Calculated properties

(001)-oriented polar orthorhombic Hf0.5Zr0.5O2 (space group Pca2_1) between short-circuited (110)-oriented molybdenum electrodes (8 cation planes thick, ordered alloy, bcc Mo strained to fit the film, single domain, polarization counted from cubic fluorite, with Sn in place of all the outermost cations at its top interface, at the bottom electrode) was studied in RPBE on r²SCAN+rVV10 geometries (remark: the same calculation in r2SCAN+rVV10 missed its lab check; an interface reacted; includes any change in the interface's bonding), where its electron barrier with polarization pointing away from the electrode minus that with it pointing toward the electrode equals 0.10 eV.

Within r²SCAN, Ga-doped MgZnO2 (Pmc2₁), 12.5% Ga_Mg, 2.6×10²¹ cm⁻³ (ordered alloy, periodic array of neutral dopants, at the undoped r2SCAN lattice, no spin-orbit coupling) (remark: not checked against measurements) is found to have a valence-band shift ΔE_v relative to the undoped crystal, aligned at the host cores of -0.087 eV, an unfolded weight at the valence band edge E_v of 97 %, a Ga share of the VB edge of 0.5 %, a doping-induced conduction band edge shift (aligned at the host cores) of -0.313 eV, a spectral weight retained by the conduction band edge of 96 % and a gallium character of the conduction band edge of 6.4 %.

the reaction Ir(CH2CH)(acac)* → Ir(CH2CH)* + acac* on Ir(100) (acac: acetylacetonate) was studied in rev-vdW-DF2, where its iridium-oxygen distance in the activated complex (bond being broken) equals 2.42 angstrom, its rigid-slab imaginary frequency at the first-order saddle point, given as a positive number equals 66 cm⁻¹, its net adsorbate charge at the transition state from Bader analysis equals -0.43 e and its ZPE difference between transition state and initial state equals -0.03 eV.

An In atom (bonded to 4 O at 2.02 to 2.14 Å and 1 F at 2.10 Å; bonded to the added F; 2.7 Å into the amorphous InGaZn4O7 from the interface) at an O vacancy with added F (charge +1; 1.0 Å into the amorphous InGaZn4O7 from the interface) in a stack of a-Al2O3/a-InGaZn4O7 stack was studied in HSE06 (remark: one small model of the interface; includes a wider rearrangement of the stack), where its ground-state In partial charge from intrinsic atomic orbitals equals 1.20 e.

The reaction 1/2 F2(g) → F(surface) on F-covered ZrN(100) at a coverage of 7.2 F atoms/nm², starting from the clean surface (0.84 nm² cell) was studied in rev-vdW-DF2//r²SCAN+rVV10 (remark: not checked against measurements), where its coverage-averaged reaction energy, 0 → this coverage equals -4.65 eV and its incremental reaction energy, averaged from 4.8 per nm² up to this coverage equals -4.33 eV.

An O atom (of a hydroxyl; neighbours Ga at 1.85 Å (which has 4 O), Zn at 2.12 Å (4 O); H at 0.982 Å; 0.98 Å from the defect) at interstitial H (charge +1; as a hydroxyl; nearest metals Ga at 2.3 Å, Zn at 2.4 Å, Zn at 2.8 Å, Ga at 3.0 Å and Ga at 3.3 Å) in amorphous GaZnO_x (Ga/Zn = 5/1) was studied in r²SCAN with half a core hole (remark: such values missed their lab check; a learned potential made the glass), where its O K-edge XAS onset shift vs. the same atom in the defect-free structure equals 1.72 eV and its O K-edge XAS centroid shift vs. the same atom in the defect-free structure equals 0.98 eV.

gaseous Si(NMe2)3(NEtMe) (name: tris(dimethylamino)(ethylmethylamino)silane) was studied in G0W0@ωB97X-D3(BJ)//ωB97X-D3(BJ), where its binding energy of the occupied level numbered 13 from the HOMO, degenerate sets counted once equals 15.4 eV, its binding energy of the occupied level numbered 14 from the HOMO, degenerate sets counted once equals 16.2 eV, its binding energy of the occupied level numbered 15 from the HOMO, degenerate sets counted once equals 17.2 eV, its binding energy of the occupied level numbered 16 from the HOMO, degenerate sets counted once equals 19.4 eV and its binding energy of the occupied level numbered 17 from the HOMO, degenerate sets counted once equals 20.0 eV.

Within r²SCAN, the (Si_Hf–Si_Hf) defect complex in HfZrO4 (HZO) (Pc) (polar orthorhombic phase, Hf and Zr in alternate (001) planes, charge 0, C1 symmetry, local vibrational mode: the highest of 3 found about its light atoms, mostly of atoms other than the defect's Si and Si) (remark: may lie within the host's longitudinal optical band) is found to have a fraction of the mode's kinetic energy on one O atom 1.71 Å from the defect Si atom of 0.54, a fraction of the mode's kinetic energy on one O atom 1.87 Å from the defect Si atom of 0.20, a fraction of the mode's kinetic energy on one O atom 1.70 Å from the defect Si atom of 0.06, a proportion of the vibrational mode's kinetic energy carried by the defect Si with the smaller separation from its closest O of 0.05 and a mode KE fraction on one nearby O of 0.03.

Within GGA-PBEsol, the band of the rock of CH3 bonded to Si (the highest in wavenumber of 3 such; 3 modes per cell) at the reacting site before the step O-SiMe3* + WF6 → O-WF5* + SiMe3F (earlier: SiMe3(NMe2) binds at O-H and loses NMe2 as HNMe2) on alpha-cristobalite SiO2 (101) surface carrying 4.9 × 10¹⁴ single silanols/cm² (1.6 nm² cell) (remark: not checked against measurements) is found to have a per-cell infrared absorption intensity for light polarized normal to the surface of 32 km/mol.

Within r²SCAN, interstitial Co in amorphous Al3O3N (charge +1, mean over cells' lowest sites) (remark: a learned potential made the glass) is found to have a Bader effective charge of Co, positive for electron loss of 0.66 e and a spin moment of the whole cell (N↑ − N↓) of 2 Bohr magnetons.

the reaction SiH2Cl2* → SiHCl2* + H* on Si-terminated PtSi(011) (axes b < a < c) precovered with 5.1 F per nm² (1.58 nm² cell) was studied in rev-vdW-DF2 (remark: this method missed its lab check on clean surfaces' barriers; it binds differently on the clean surface), where its coverage-induced shift of the transition-state energy from its clean-surface value, both relative to the gas phase equals 0.17 eV.

the aqueous cleavage of the Zr-O bond of Zr(OH)3-OZr(OH)3 (a cluster model of ZrO2) by acid hydrolysis with H3O⁺ (no further explicit waters, etchant at 1 mol/L, hydrolysis) was studied in PBE0-D3(BJ)/SMD//B3LYP-D4 (remark: this method missed its lab check; includes the metal's uptake of water; the metal may hold too few waters; with so few waters the separated reactants lie too high, so the etchant seems too reactive; forms with a further bridge, which can be much lower, were left out), where its G(reactant complex) − G(separated reactants) at 25 °C equals -89.6 kJ mol⁻¹, its ΔG‡ (Zr–O cleavage, 25 °C, vs. separated reactants) equals -34.0 kJ mol⁻¹ and its relative free energy of the product complex (PC) at 25 °C, with the sum of the isolated reactants set to zero equals -39.8 kJ mol⁻¹.

An ordered monolayer of the phosphonic acid C6H7O3P (R-PO(OH)2 → RPO3H* + H*, R = phenyl, H* on a surface anion) on uncovered (0001) surface of the hexagonal phase of La2O3 was studied in optB88-vdW on rev-vdW-DF2 geometries (remark: not checked against measurements; a small difference, which magnifies errors; at one density or more, protons moved, so the layer isn't quite the equation's product; at one density or more, includes a rearrangement of the surface), where its energy change per molecule added on taking the packing density from 2.99 to 3.74 per nm² (negative if energy is released) equals -4.0 eV and its energy change per molecule added on taking the packing density from 3.74 to 4.99 per nm² (negative if energy is released) equals -0.2 eV.

Within HSE06, the (P_C–P_Si) defect complex in 4H-silicon carbide (4H polytype, charge +1, spin 1/2, on the hexagonal site of C and the quasi-cubic site of Si, about Cs symmetry, nucleus: Si with 4 C at 1.88 to 1.89 Å, 2.77 Å from the atom with the most spin, mean of 2 alike) (remark: this charge is never the stable one; the isotropic part lacks core polarization) is found to have a Si-29 contact hyperfine constant of -15.7 MHz and an anisotropic part b of the silicon-29 hyperfine interaction (where A∥ = a + 2b) of -1.14 MHz.

a shorted capacitor of polar (Pca21) Hf0.5Zr0.5O2 (001) between O-ended RuO2(100) electrodes (10 cation planes thick, ordered alloy, rutile RuO2 strained to fit the film, abrupt single-domain model, polarization counted from cubic fluorite) was studied in r²SCAN+rVV10 (remark: not checked against measurements; sensitive to spin), where its electric flux density at the center of the film equals 38.2 μC/cm².

Within CCSD(T)//ωB97X-D3(BJ), the gas-phase protolysis RhCl2F + HF → RhClF2 + HCl (remark: the same calculation in ωB97M-V missed its lab check on transition metals' reaction enthalpies; a large T1 diagnostic) is found to have a reaction enthalpy ΔH_r (298 K) of 51.2 kJ mol⁻¹.

a Si dangling bond (backed by three Si) with added SH near the interface of nitrided SiO2 on Si(001) (1.4 Å into the Si from interface 1) was studied in HISS (remark: one site in one model; the site was built around H, so may be tight; a lower structure may be missing; its depth differs with its charge; not checked against measurements), where its binding energy (positive if bound) relative to a free SH radical, charge 0 before and after equals 2.94 eV, its SH dissociation energy to the free SH radical, Fermi level at the valence-band edge of silicon equals 2.91 eV, its E_b (>0 bound, free SH radical reference) at midgap E_F of Si equals 2.94 eV and its binding energy (positive if bound) relative to a free SH radical, Fermi level at the CBM of Si equals 2.70 eV.

the aqueous conversion of [Ti(NH3)(H2O)6]⁴⁺ (capped trigonal prismatic, singlet) to [Ti(NH3)(H2O)7]⁴⁺ (square antiprismatic, singlet) (balanced by liquid water) was studied in ωB97M-V/SMD//B3LYP-D4 with no outer waters (remark: not checked against measurements), where its ΔG°(25 °C) equals 4.3 kJ mol⁻¹.

Within HSE06 ΔSCF on r²SCAN+rVV10 geometries, a Hf atom (bonded to 12 C) of intact adsorbed HfCp2Me2 on hydroxylated monoclinic HfO2 (-111) facet with 2.3 terminal OH and 2.3 μ-OH groups per nm² (coverage 0.76 per nm²) (remark: not checked against measurements; less sure for a transition metal in a compound) is found to have a core-level Hf 4f7/2 binding-energy shift (relative to Hf bonded to 12 C in gaseous HfCp2Me2) of 0.07 eV.

Within r²SCAN, a free-standing [001] NW (diameter 0.94 nm) of Al3 Hf1 (I4/mmm) (D022 structure, 36 atoms per repeat, as Al27Hf9, 300 K, current along the wire) (remark: not checked against measurements; partly reconstructed from the ideal cut; a lower structure may have been missed; very sensitive to the Fermi level) is found to have a ballistic conductance G_b of 2.01 G₀, a ballistic conductance per unit area of 0.226 ×10¹⁵ S/m², a Sharvin conductance per unit area relative to the bulk value of 0.477 and a σ/σ_bulk in the constant relaxation time approximation with τ = τ_bulk of 0.136.

the reaction AlH3(N(CH3)3)* → AlH2(N(CH3)3)* + H* on Al-terminated θ-CuAl2(001) precovered with 2.2 hfac per nm² (1.83 nm² cell, hfac: hexafluoroacetylacetonate) was studied in harmonic transition-state theory on RPBE//rev-vdW-DF2 (remark: the layer has a lower arrangement that the search missed; counts from the reactant's rearranged layer; the top may be too high, as its layer is in a higher form than the reactant's; the search may have missed a lower arrangement of the layer; may be too fast, as any rise to the separated fragments isn't counted), where its log10 of the reactive sticking probability at 300 °C, assuming no blocking by the layer equals -5.8.

Within r²SCAN+rVV10, the reaction Si-C + CH3OH → Si-OCH3 + H-C of one molecule with one Si-C bond in Si40O40N18C10H14 model of amorphous SiOCN with 11 at.% hydrogen (at one 1.98 Å bond picked for a low transition state and for a low product, with the attacked Si bonded to 2 O, 1 N and 1 C, and the leaving C to 2 H and 2 Si at angles of 97°, 109° and 140° to the bond, with the molecule beside it, before it reacts) (remark: the glass is a bond-switching model) is found to have a distance between the attacked Si and the leaving C of 2.10 angstrom, a distance between the attacked Si and the O of the molecule of 1.90 angstrom, a distance of the transferred hydrogen atom from the molecule's oxygen atom of 0.99 angstrom and a d(C_leaving–H_transferred) of 2.41 angstrom.

Within PBEsol on r²SCAN geometries, gold diffusing by the vacancy mechanism in TiSi (titanium monosilicide) (Pnma) (on Ti's site, paired with a vacancy of Ti, axes b < c < a, rich limits set by the pure elements or spontaneous vacancies, ignoring other compounds) (remark: the same calculation in r2SCAN missed its lab check; diffusion in real samples may be far faster) is found to have a diffusion activation energy at the equilibrium vacancy concentration under Ti-rich conditions of 6.25 eV and a diffusion activation energy at the equilibrium vacancy concentration under Si-rich conditions of 4.55 eV.

Within HSE06, interstitial Pd in Mg3CdTe4 (P-43m) (an ordered alloy) is found to have a nearest-neighbor Pd-Te distance (charge state +1) of 2.67 angstrom.